Computed values

Calculations on TlMn3O6 [Cmcm] with DFT (r2SCAN) yield a net magnetization of 0.00 μ_B/atom.
Calculations on Ti₃Te [Pm3̄n, cubic] with DFT-PBE yield a net magnetization of 0.00 μ_B/atom.
With DFT-PBEsol, we obtain for lithium orthothiostannate [C2, monoclinic] a net magnetization of 0.00 μ_B/atom.
Calculations on RbFeSe2 [C2/c] with DFT (r2SCAN) yield a net magnetization of 0.00 μ_B/atom.
With DFT-PBE, we obtain for HoBi₂O₄Cl [P4/mmm, tetragonal] (remark: 4f moments left out) a net magnetization of 0.00 μ_B/atom.
Calculations on GdPd₃S₄ [Pm3̄n, cubic] with DFT (r2SCAN) yield a net magnetization of 0.85 μ_B/atom.
Calculations on MnPdBi [F4̄3m, cubic] with DFT (r2SCAN) yield a net magnetization of 1.43 μ_B/atom.
With PBE0, we obtain for Na₂LiAlF₆ [Fm3̄m, cubic] a net magnetization of 0.00 μ_B/atom.
With HSEsol, we obtain for CsBeAuS2 [Fmmm] a net magnetization of 0.00 μ_B/atom.
Calculations on LiGa₂O₃(OH) [Pm, monoclinic] with DFT (r2SCAN) yield a net magnetization of 0.00 μ_B/atom.
With DFT (r2SCAN), we obtain for Nb₂VN₅ [C2/m, monoclinic] a net magnetization of 0.00 μ_B/atom.
With r2SCAN+rVV10, we obtain for V₂OBr₂ [P3̄m1, trigonal] a net magnetization of 0.00 μ_B/atom.
With DFT (r2SCAN), we obtain for LuFeO3 [R3c] a net magnetization of 0.00 μ_B/atom. As measured, LuFeO3 (orthoferrite, Pnma) has a saturation moment per atom of 0.0108 μB (in a saturating field, weak ferromagnetic moment of canted antiferromagnet).
Calculations on BeB2C2 [Pmmn] with r2SCAN+rVV10 yield a net magnetization of 0.00 μ_B/atom.
Calculations on InOCl [Pmmn] with optB86b-vdW yield a net magnetization of 0.00 μ_B/atom.
With DFT (r2SCAN), we obtain for Nb2WAu2 [I4/mmm] a net magnetization of 0.00 μ_B/atom.
With DFT-PBE, we obtain for rubidium hexafluorotungstate(V) [P4₂/mcm, tetragonal] a net magnetization of 0.00 μ_B/atom.
Calculations on Cu₃I₂Cl [Cc, monoclinic] with HSE06+D3 yield a net magnetization of 0.00 μ_B/atom.
With DFT-PBE, we obtain for HoAu₄ [Pnma, orthorhombic] (remark: 4f moments left out) a net magnetization of 0.00 μ_B/atom.
With r2SCAN+rVV10, we obtain for VMoS₄ [P6̄m2, hexagonal] (remark: the magnetic order is undecided) a net magnetization of 0.16 μ_B/atom.
Calculations on Ca₂Hf₂Si₂C [I4/mmm, tetragonal] with DFT (r2SCAN) yield a net magnetization of 0.00 μ_B/atom.
Calculations on K-dawsonite (potassium aluminum hydroxycarbonate) with hybrid DFT (HSE06) yield a net magnetization of 0.00 μ_B/atom.
With DFT (r2SCAN), we obtain for LiMnSe₂ [I4̄2d, tetragonal] a net magnetization of 1.00 μ_B/atom.
With r2SCAN+U, we obtain for MnF3 [P6/mmm] a net magnetization of 1.00 μ_B/atom.